Simulation summary

HSE06 predicts that a pair made of substitutional Al and substitutional Al in elemental silicon (charge -1, spin 1/2, about D3d symmetry, nucleus: Si with 3 Si at 2.34 to 2.35 Å and 1 Al at 2.40 Å, 2.4 Å from the atom with the most spin, mean of 6 alike) (remark: the isotropic part lacks core polarization) has a Si-29 contact hyperfine constant of -9.26 MHz and an A_dip(²⁹Si) (A∥ = A_iso + 2A_dip) of -2.78 MHz.
r2SCAN on HSE06 geometries gives a pair made of an interstitial O atom and a N-on-C substitution in 4H-carborundum (4H polytype, charge 0, spin 1/2, on the quasi-cubic site of C, about Cs symmetry, nucleus: Si with 1 N at 1.81 Å and 3 C at 1.87 Å, 2.73 Å from the atom with the most spin) (remark: this charge is never the stable one; rough, as it's sensitive to the k-mesh; the isotropic part lacks core polarization) a Si-29 contact hyperfine constant of -8.29 MHz and an A_dip(²⁹Si) (A∥ = A_iso + 2A_dip) of -2.89 MHz.
r2SCAN on HSE06 geometries predicts that a Cr-on-Si substitution in quartz (silicon dioxide) (P3₂21) (charge 0, spin 1, about C2 symmetry, nucleus: Si with 4 O at 1.61 to 1.62 Å, 3.13 Å from the atom with the most spin, mean of 2 alike, the lower in isotropic coupling's size of 2 such) (remark: the isotropic part lacks core polarization) has a Si-29 contact hyperfine constant of -5.39 MHz and an A_dip(²⁹Si) (A∥ = A_iso + 2A_dip) of -0.82 MHz.